First-principles data

When the B-C pair (B_Si–Cᵢ) in 4H-carborundum [P6₃mc, no. 186] (4H polytype, charge -1, Cs symmetry, atom: the defect's C, with 1 B and 2 C as neighbours) is calculated with r2SCAN, the largest wavenumber from the one-atom partial Hessian (rest of the lattice frozen) is 1003 1/cm, the ν̃_E (intermediate-stiffness axis, all other atoms fixed) is 655 1/cm and the lowest principal Einstein frequency of the atom with the rest of the lattice held fixed is 572 1/cm. We ran rev-vdW-DF2 on the reaction cyclo[C(CH)CHCHCHCHCH]* + O* → cyclo[C(C)CHCHCHCHCH]* + OH* on Mo(110) (remark: not checked against measurements) and found that its energy change of the surface reaction, each species adsorbed on its own is 0.86 eV.